Within r²SCAN, cleavage on the (01-12) plane of carborundum in P63mc (4H phase) (remark: this method missed its lab check; may depend on the slab's thickness; leaves out plastic flow and lattice trapping) is found to have a Griffith K_Ic for the least tough crack-front direction of 1.81 MPa m^0.5 and a maximum Griffith mode-I fracture toughness over crack-front directions of 1.83 MPa m^0.5. Cleavage on the (310) plane of aluminium in Fm-3m was studied in r²SCAN (remark: this method missed its lab check; leaves out plastic flow and lattice trapping), where its Griffith K_Ic for the least tough crack-front direction equals 0.53 MPa m^0.5 and its maximum Griffith mode-I fracture toughness over crack-front directions equals 0.54 MPa m^0.5.